DFT results

1. gaseous bis(1-dimethylamino-2-propoxo)nickel (Ni(dmap)2), C atom (bonded to 3 H and N; one of 4 alike), isolated gas-phase molecule: r²SCAN on r²SCAN+rVV10 geometries ground-state QTAIM charge of C 0.33 e, Bader charge of C with the core hole (hole charge included) -0.78 e, initial-state ΔBE(C 1s) range across like atoms (max − min) 0.14 eV